| Crystal | Space group | Method | Remark | Energy of mixing from CsLiCdTe2 and RbLiCdTe2 in the I-4m2 structure [meV/atom] |
|---|---|---|---|---|
| Cd2Li2RbCsTe4 | C222 | MS2 | doubtful: it includes the strain energy of another functional's geometry | 1.459 |